First-principles data

Compound, Symmetry, Case, Method, Remark, Result, measured
Ti₂VAu, "Ama2, No. 40", -, TPSS, doubtful: it includes the strain energy of another functional's geometry, relative energy vs. the P42/mmc polymorph -11.57 meV atom⁻¹, -
Pb₂SnC₂, "Imm2, No. 44", -, rev-vdW-DF2, -, volume per atom 21.5 Å3/atom, -
Mg2Ta2O7, C2/m, -, HSE, -, conduction-band effective mass 1.79 m_0, -
RuNi₂Al₃, "P3̄m1, No. 164", +0.75% (112̄0) biaxial strain, r²SCAN, -, unit cell dimension a 4.123 Å; lattice parameter c 5.089 Å; ρ 6.678 g/cm^3; mean nearest-neighbor separation 2.500 Å; minimum first-shell distance around Ni 2.486 Å; maximum distance from Ni to its first-shell neighbors 2.555 Å, -
InGaB2As4, Cm, at 2.5 GPa, SCAN, -, volume per atom 18.3 Å3/atom, -
ScVB₂O₆, "R3̄, No. 148", -, GGA-PBEsol, -, max. atomic spin moment m_s 1.517 μ_B, -
C₆H₁₀O₃, "P3₂, No. 145", external pressure of 2 GPa, evGW@r²SCAN, -, calculated E_g (direct) 8.886 eV, -
SrYMg₄Pt₂, "Amm2, No. 38", +2% [100] uniaxial strain, HSE03, -, DOS within ~0.2 eV of E_F 0.471 states/eV per atom, -
HfAgF₆, "R3̄, No. 148", -, r²SCAN, -, E_form -2.99 eV atom⁻¹, -
ordered TiP₀.₂₅Sb₀.₆₂₅As₀.₁₂₅, "Fmm2, No. 42", -, GGA-PBEsol, -, ρ 6.075 g/cm^3; mean nearest-neighbor separation 2.596 Å; unit cell dimension a 7.571 Å; lattice parameter b 12.33 Å; lattice parameter c 13.22 Å; mean first-shell distance at the Ti site 2.790 Å, -
CoSn₄, "P4/nbm, No. 125", -, HSE, doubtful, DOS within ~0.2 eV of E_F 0.241 states/eV per atom, -
C₅H₅Cl₃Hf, "P2₁/m, No. 11", external pressure of 1.5 GPa, HSE06+D3, -, calculated energy gap 4.87 eV, -
C₇H₅Br₂NO₂, "P1̄, No. 2", -3% [001] uniaxial strain, optB88-vdW, -, directionally averaged hole effective mass (harmonic mean) 2.954 m_0, -
TaAlRu, "Pmma, No. 51", -, r²SCAN, -, B_0 195 GPa, -
YGe2, I41/amd, "+2% biaxial strain in the (001) plane, other dimensions held", r²SCAN, -, calculated energy gap 0.00 eV, "unstrained YGe2 (Cc (tetragonal), I41/amd): band gap 0 eV (a metal, no gap)"
Ba₂MgSeO₆, "Fm3̄m, No. 225", "+2.4% biaxial strain parallel to (001), zero out-of-plane strain", GGA-PBEsol, -, calculated E_g (direct) 0.573 eV, -